Calculations on tetragonal Mn1 Mo1 Ni6 (P4/mmm, #123) with r2SCAN yield a resistivity × MFP, worst axis of 107 ×10⁻¹⁶ Ω m².
Calculations on Mg4RuGa5 (I4mm) with r2SCAN yield a resistivity × MFP, worst axis of 35.6 ×10⁻¹⁶ Ω m².